{"compound": "bixbyite In2O3", "space_group": "Ia-3", "system": "Y on In's site, C2-symmetric In site, neutral, 1e20 defects/cm³", "method": "HSE06 (partly with r²SCAN force constants) + T-matrix and Boltzmann transport", "remark": "the same calculation in r2SCAN missed its lab check", "lattice thermal conductivity at 300 K (free paths limited by boundaries to 20 nm) [W/(m K)]": 3.77, "lattice thermal conductivity at 300 K (free paths limited by boundaries to 100 nm) [W/(m K)]": 6.21, "lattice thermal conductivity at 300 K (free paths limited by boundaries to 1000 nm) [W/(m K)]": 10.2}
{"compound": "4H-SiC", "system": "Pb_C center, 4H, hex. C lattice site, uncharged, 1E+20 defects/cc", "method": "HSE06 (partly with r²SCAN force constants) + T-matrix and Boltzmann transport", "remark": "the same calculation in r2SCAN missed its lab check; from a small supercell, whose images affect the defect strongly", "lattice thermal conductivity at 300 K (perpendicular to c) [W/(m K)]": 130, "lattice thermal conductivity at 300 K (along c) [W/(m K)]": 118}
{"compound": "cubic diamond (C)", "system": "N_C center, charge state q = 0, spin S = 1/2, defect density 1×10²⁰ cm⁻³", "method": "HSE06 (partly with r²SCAN force constants) + T-matrix and Boltzmann transport", "remark": "the same calculation in r2SCAN missed its lab check; leaves out scattering by the defect's spin or reorientation; from a small supercell, whose images affect the defect strongly", "lattice thermal conductivity at 300 K (with only the defect's mass change) [W/(m K)]": 2500, "lattice thermal conductivity at 300 K (with only the defect's force-constant change) [W/(m K)]": 1290}
{"compound": "corundum-type Ga2O3", "system": "Zr_Ga center, +1 charge state, 1 × 10²⁰ defects per cm³, excluding scattering by free carriers, isotropic average", "method": "r²SCAN + T-matrix and Boltzmann transport", "remark": "this method missed its lab check on dopants that give free carriers", "lattice thermal conductivity at 300 K (with only the defect's mass change) [W/(m K)]": 16.2}
{"compound": "wurtzite AlN", "system": "Si_i center, defects of charge +2, no scattering by free electrons or holes, mean over crystal directions", "method": "r²SCAN + T-matrix and Boltzmann transport", "remark": "this method missed its lab check on dopants that give free carriers; the defect's scattering is probably a little low; rough, as a distortion around the defect is nearly unstable", "lattice thermal conductivity at 300 K (1e17 defects/cm³) [W/(m K)]": 343, "lattice thermal conductivity at 300 K (1e18 defects/cm³) [W/(m K)]": 330, "lattice thermal conductivity at 300 K (1e19 defects/cm³) [W/(m K)]": 264, "lattice thermal conductivity at 300 K (1e20 defects/cm³) [W/(m K)]": 117, "lattice thermal conductivity at 300 K (1e21 defects/cm³) [W/(m K)]": 30.1}
{"compound": "zinc-blende GaAs", "space_group": "F-43m", "system": "Ru on Ga's site, charge +1, no free-carrier scattering, 1e20 defects/cm³", "method": "PBEsol (partly with r²SCAN force constants) + T-matrix and Boltzmann transport", "remark": "the same calculation in r2SCAN missed its lab check on dopants that give free carriers; from a small supercell, whose images affect the defect strongly", "lattice thermal conductivity at 300 K (with only the defect's mass change) [W/(m K)]": 33.1}
{"compound": "zinc-blende GeSi", "space_group": "F-43m", "system": "Se on Ge's site, ordered model, charge +2, no free-carrier scattering", "method": "PBEsol (partly with r²SCAN force constants) + T-matrix and Boltzmann transport", "remark": "the same calculation in r2SCAN missed its lab check on dopants that give free carriers; from a small supercell, whose images affect the defect strongly; the real, disordered material conducts heat much less well", "lattice thermal conductivity at 300 K (1e17 defects/cm³) [W/(m K)]": 109, "lattice thermal conductivity at 300 K (1e18 defects/cm³) [W/(m K)]": 108, "lattice thermal conductivity at 300 K (1e19 defects/cm³) [W/(m K)]": 105, "lattice thermal conductivity at 300 K (1e20 defects/cm³) [W/(m K)]": 84.4, "lattice thermal conductivity at 300 K (1e21 defects/cm³) [W/(m K)]": 39.9}
{"compound": "zinc-blende GaP", "space_group": "F-43m", "system": "interstitial F, charge -1, no free-carrier scattering, 1e20 defects/cm³", "method": "HSE06 (partly with r²SCAN force constants) + T-matrix and Boltzmann transport", "remark": "the same calculation in r2SCAN missed its lab check on dopants that give free carriers; the defect's scattering is probably a little low", "lattice thermal conductivity at 300 K (free paths limited by boundaries to 20 nm) [W/(m K)]": 6.50, "lattice thermal conductivity at 300 K (free paths limited by boundaries to 100 nm) [W/(m K)]": 14.1, "lattice thermal conductivity at 300 K (free paths limited by boundaries to 1000 nm) [W/(m K)]": 28.4}